| compound | space group | system | functional | result |
|---|---|---|---|---|
| Cu2NiLaSr | No. 63 | - | r²SCAN | elastic shear modulus 21 GPa; modulus of elasticity in tension 55 GPa |
| Th4Ba2LiKN3F13 | No. 65 | - | r2SCAN+rVV10 | elastic shear modulus 51 GPa; modulus of elasticity in tension 130 GPa |
| PbSnNb2S4 | P-3m1 | (0001) surface | r2SCAN+rVV10 | surface energy 0.23 J/m^2 |
| HgCs5Cl4 | No. 123 | - | r2SCAN+rVV10 | ΔH_f -1.89 eV/atom |